First-principles data

Formula	Symmetry	Case	Functional	Electron work function [eV]
trigonal La₆Ir₂Pt	#162	(0001) face	r2SCAN meta-GGA	3.12
cubic NbGe	#198	(110) face	r2SCAN meta-GGA	4.65
B2 FeCo	Pm-3m	(210) surface	r2SCAN meta-GGA	4.33
6H-CaAlSi	-	(10-16) face	r2SCAN meta-GGA	3.91
orthorhombic ScZr₂Sb	#63	(010) face	r2SCAN meta-GGA	2.85
tetragonal Tm₃Mg₂Al	#123	(110) face	r2SCAN meta-GGA	3.69
orthorhombic MgCuZn	#74	(001) face	r2SCAN meta-GGA	4.06
monoclinic Hf₂Ti₃Ga₄	#14	(010) face	r2SCAN meta-GGA	3.94